First-principles data

Within r²SCAN-D4//ωB97X-D3(BJ), the complex formed between Si(OCH3)3(CH2CH2CH3) and Si(OH)(NH2)3 before they react in the gas phase to yield Si(NH2)3(OSi(OCH3)2(CH2CH2CH3)) and CH3OH (singlet; second reactant: a molecular model of a silanol on nitride; surface modeled: silicon nitride) (remark: not checked against measurements) is found to have an enthalpy relative to the separated reactants at 298 K of -35.0 kJ mol⁻¹.
Within PBE0-D3(BJ), the gas-phase reaction W(NMe2)6 → W(NMe2)5 + NMe2 (remark: not checked against measurements) is found to have a BDE at 298 K of 222.7 kJ mol⁻¹ and a ΔrS(298 K, 1 bar) of 237 J/(mol K).
Within r²SCAN, interstitial O in amorphous In-Ga oxide (In:Ga = 1:1) (at a site where it rests at charge 0 as a peroxide ion, with O bonded to In at 2.17 Å, In at 2.19 Å, and O bonded to Ga at 1.96 Å, Ga at 2.20 Å, In at 2.29 Å) (remark: a learned potential made the glass; not checked against measurements, and a related check on crystals missed; a single hole may be bound too weakly; one site in one model) is found to have a (0/-) level's depth below the conduction band minimum of 0.54 eV, a (-/2-) level's depth below the conduction band minimum of 1.19 eV, a (0/-) level relative to the valence band maximum of 1.26 eV and a (-/2-) level relative to the valence band maximum of 0.61 eV.
An O atom (bonded to 1 Ga and 3 Zn; 3.11 Å from the defect) at interstitial H (charge -1; as H on metal; nearest metals Zn at 1.6 Å, Zn at 1.7 Å, Ga at 2.3 Å, Zn at 2.9 Å and Zn at 3.0 Å) in amorphous oxide with a metal composition of In:Ga:Zn = 1:3:6 was studied in HSE06 on r²SCAN geometries (remark: such values missed their lab check; a learned potential made the glass; usually not the lowest form at this charge), where its ¹⁷O C_Q equals 1.45 MHz.
Within HSE06 on r²SCAN geometries, an O atom (bonded to 3 In and 1 Zn at 1.94 to 2.42 Å) in amorphous In-Zn oxide (In:Zn = 2:1) (defect-free, quenched sample 1) (remark: such values missed their lab check; a learned potential made the glass) is found to have a ¹⁷O C_Q of -3.09 MHz.
Within r²SCAN, the twin boundary on (11-23) in WC-type MoP (remark: not checked against measurements) is found to have a work of separation, W_sep of 3.10 J m-2.
The reaction O-H* + HfCl4 → O-HfCl3* + HCl at a full inhibitor layer of (dimethylamino)trimethylsilane (bound by SiMe3(NMe2) + H* → SiC3H9* + C2H7N; 2.5 per nm²) on amorphous HfO2 surface with an OH density of 6.7 nm⁻² (supercell area of 1.19 nm²) was studied in optB88-vdW//r²SCAN+rVV10 (remark: not checked against measurements; one patch of a glass that a learned potential made), where its transition-state energy relative to the separated reactants equals -0.25 eV, its activation barrier relative to the adsorbed state equals 0.88 eV, its transition-state destabilization by the inhibitor (positive if raised), inhibited minus uninhibited surface at their respective best sites equals 1.24 eV, its reaction energy from the separated reactants to the adsorbed products equals -0.50 eV and its reaction energy including product desorption, relative to the separated reactants equals -0.32 eV.
One NH3 molecule in a-SiBCN containing 8 at.% H (Si28B24N54C8H10 cell) (bottleneck geometry for a single cell: centre to nearest atom of the empty glass 1.47 Å, shortest guest–glass separation H···N 1.93 Å) was studied in r²SCAN on r²SCAN+rVV10 geometries (remark: not checked against measurements; the glass is a bond-switching model; for the intact gas, which may also react with the glass; the gas only turns or shifts at the saddle; counted from a lower form of the glass; a lower path may be missing), where its overall permeation barrier along the optimal minimum-energy path (MEP) through the glass, referenced to the isolated gas species equals 2.71 eV and its Ea for diffusion (highest transition state on the easiest route through the glass vs. the most stable site) equals 3.64 eV.